Calculated properties

Compound  Space group  Case  Method  Remark  Result  measured
Mg4Pt2GaPb  #187  -  DFT-PBEsol  -  optical reflectivity at a wavelength of 589 nm 58.38 %; index of refraction at 589 nm 3.010; Im(ñ) at 589 nm 3.585; Im(ñ) at 193 nm 2.014  -
Ir4CoAl5  P4/mmm  +2.4% biaxial strain in the (001) plane, other dimensions held  DFT-r2SCAN  -  optical reflectivity at a wavelength of 589 nm 48.53 %; index of refraction at 589 nm 2.785; Im(ñ) at 589 nm 2.705; index of refraction at 193 nm 2.555; Im(ñ) at 193 nm 1.429  -
Al3AuO6  #2  2 GPa  DFT-r2SCAN  -  optical reflectivity at a wavelength of 589 nm 16.47 %; index of refraction at 589 nm 2.365; Im(ñ) at 589 nm 0.053; index of refraction at 193 nm 1.562; Im(ñ) at 193 nm 0.952  -
CaMn2As2  #129  -  DFT-r2SCAN  not the ground state  optical reflectivity at a wavelength of 589 nm 38.35 %; index of refraction at 589 nm 2.735; index of refraction at 193 nm 1.634; Im(ñ) at 193 nm 2.061  -
Ti4N5  #87  +1.8% [110]/[001] shear strain  DFT-r2SCAN  -  optical reflectivity at a wavelength of 589 nm 39.94 %; index of refraction at 589 nm 3.604; Im(ñ) at 589 nm 1.674; index of refraction at 193 nm 2.176; Im(ñ) at 193 nm 1.973  -
BeZrIrAl  #215  -  DFT-PBEsol  -  optical reflectivity at a wavelength of 589 nm 46.01 %; index of refraction at 589 nm 4.418; Im(ñ) at 589 nm 1.837; index of refraction at 193 nm 1.738; Im(ñ) at 193 nm 2.733  -
AsAlNSb  P3m1  on the lattice of InAlNSb  DFT-PBEsol  -  optical reflectivity at a wavelength of 589 nm 44.78 %; index of refraction at 589 nm 2.756; Im(ñ) at 589 nm 2.420; index of refraction at 193 nm 1.158; Im(ñ) at 193 nm 2.251  -
LaScAl2O6  #164  uniaxial [11-20] strain of +0.5%  G0W0+BSE  -  optical reflectivity at a wavelength of 589 nm 11.98 %; index of refraction at 589 nm 2.059  -
Ta5AgIn4  #123  16 GPa  MGGAC  doubtful  optical reflectivity at a wavelength of 589 nm 58.70 %; index of refraction at 589 nm 2.333; Im(ñ) at 589 nm 3.389; Im(ñ) at 193 nm 2.309  -
AgCu2GaS4  #31  uniaxial [001] strain of -3%  DFT-PBEsol  -  optical reflectivity at a wavelength of 589 nm 4.776 %; index of refraction at 589 nm 1.440; Im(ñ) at 589 nm 0.308; index of refraction at 193 nm 2.235; Im(ñ) at 193 nm 1.555  -
cubic LaAlO3  #221  -  HLE17  -  optical reflectivity at a wavelength of 589 nm 16.31 %; index of refraction at 589 nm 2.355; Im(ñ) at 589 nm 0.000; index of refraction at 193 nm 2.243; Im(ñ) at 193 nm 0.191  LaAlO3 (phase not stated): refractive index 4.98 (at 299792 nm, at 1 THz)
Sc4NbGa3  #139  -  DFT-r2SCAN  -  optical reflectivity at a wavelength of 589 nm 56.77 %; index of refraction at 589 nm 3.248; Im(ñ) at 589 nm 3.466; index of refraction at 193 nm 1.185; Im(ñ) at 193 nm 2.277  -
Mg4CuGa  #97  -  DFT-PBEsol  -  optical reflectivity at a wavelength of 589 nm 82.87 %; index of refraction at 589 nm 1.347; Im(ñ) at 589 nm 5.093; index of refraction at 193 nm 0.287; Im(ñ) at 193 nm 1.604  -
Ti4RuRh  #123  -  DFT-r2SCAN  -  optical reflectivity at a wavelength of 589 nm 59.69 %; index of refraction at 589 nm 4.270; Im(ñ) at 589 nm 3.821; index of refraction at 193 nm 1.005; Im(ñ) at 193 nm 2.596  -
V5RhAl2  #115  -  DFT-PBEsol  -  optical reflectivity at a wavelength of 589 nm 61.17 %; index of refraction at 589 nm 3.371; Im(ñ) at 589 nm 3.952; index of refraction at 193 nm 1.214; Im(ñ) at 193 nm 2.058  -
KBiN2  Fd-3m  -  DFT-r2SCAN  -  optical reflectivity at a wavelength of 589 nm 15.79 %; index of refraction at 589 nm 1.373; Im(ñ) at 589 nm 0.944; index of refraction at 193 nm 1.439; Im(ñ) at 193 nm 1.209  -
In4S2Se3Te  Pm  -  rev-vdW-DF2  -  optical reflectivity at a wavelength of 589 nm 35.56 %; index of refraction at 589 nm 3.770; Im(ñ) at 589 nm 0.805; index of refraction at 193 nm 1.642; Im(ñ) at 193 nm 2.110  -
MoRh4Cu  I422  -  DFT-PBEsol  -  optical reflectivity at a wavelength of 589 nm 62.95 %; Im(ñ) at 193 nm 2.355  -
CsCuF4  #123  -  DFT-r2SCAN  doubtful: two programs disagree under PBEsol  optical reflectivity at a wavelength of 589 nm 6.111 %; Im(ñ) at 589 nm 0.460  -
GeS  Amm2  -  rev-vdW-DF2  -  optical reflectivity at a wavelength of 589 nm 46.75 %; index of refraction at 589 nm 4.866; Im(ñ) at 589 nm 1.463; index of refraction at 193 nm 1.282; Im(ñ) at 193 nm 2.302  GeS (Pnma): refractive index 3.267 (at 589 nm)
NiCo2Sn2  #51  -  DFT-PBEsol  -  optical reflectivity at a wavelength of 589 nm 44.14 %; index of refraction at 589 nm 2.709; Im(ñ) at 589 nm 2.375; index of refraction at 193 nm 1.588; Im(ñ) at 193 nm 2.407  -
AlRuO3  #221  -  DFT-r2SCAN  doubtful  optical reflectivity at a wavelength of 589 nm 62.98 %; index of refraction at 589 nm 1.278; Im(ñ) at 589 nm 2.936  -
GeSe  #51  fixed GeS cell  rev-vdW-DF2  -  optical reflectivity at a wavelength of 589 nm 27.40 %; index of refraction at 589 nm 3.116; Im(ñ) at 589 nm 0.475; index of refraction at 193 nm 1.365; Im(ñ) at 193 nm 2.270  unstrained GeSe (Pnma): refractive index 4.25 (at 589 nm)
Ce2Ni4InSi3  #115  -  DFT-PBEsol  -  optical reflectivity at a wavelength of 589 nm 51.95 %; index of refraction at 589 nm 2.449; Im(ñ) at 589 nm 2.914; index of refraction at 193 nm 1.824; Im(ñ) at 193 nm 2.180  -
TiNi6Al  #25  fixed TiCu6Al cell  DFT-r2SCAN  -  optical reflectivity at a wavelength of 589 nm 62.15 %; index of refraction at 589 nm 3.406; Im(ñ) at 589 nm 4.072; index of refraction at 193 nm 1.292; Im(ñ) at 193 nm 2.094  -
Hf2RhAu3  #99  -  MS2  -  optical reflectivity at a wavelength of 589 nm 44.33 %; index of refraction at 589 nm 4.037; Im(ñ) at 589 nm 1.906; index of refraction at 193 nm 1.563; Im(ñ) at 193 nm 2.565  -
Ag3Cu2F7  #139  16 GPa  DFT-r2SCAN  -  optical reflectivity at a wavelength of 589 nm 22.52 %; index of refraction at 589 nm 0.519; Im(ñ) at 589 nm 0.610; index of refraction at 193 nm 1.669; Im(ñ) at 193 nm 0.355  -
Co4AuSn5  #123  -  DFT-r2SCAN  -  optical reflectivity at a wavelength of 589 nm 59.97 %; index of refraction at 193 nm 1.082  -
VGe2  Pnma  -  DFT-r2SCAN  -  optical reflectivity at a wavelength of 589 nm 47.63 %; index of refraction at 589 nm 4.468; Im(ñ) at 589 nm 2.056; index of refraction at 193 nm 1.431; Im(ñ) at 193 nm 3.315  -
trirutile MgBi2O6  -  -1% biaxial strain parallel to (001)  DFT-PBEsol  -  optical reflectivity at a wavelength of 589 nm 22.06 %; index of refraction at 589 nm 2.630; Im(ñ) at 589 nm 0.566; index of refraction at 193 nm 2.197; Im(ñ) at 193 nm 0.723  -
CoRu3Cu4  P4mm  -  DFT-r2SCAN  -  optical reflectivity at a wavelength of 589 nm 69.79 %; index of refraction at 589 nm 3.499; index of refraction at 193 nm 1.012  -
Ni5AlAs  #123  -  DFT-r2SCAN  -  optical reflectivity at a wavelength of 589 nm 65.42 %; index of refraction at 589 nm 2.383; Im(ñ) at 589 nm 4.015; index of refraction at 193 nm 1.726; Im(ñ) at 193 nm 2.005  -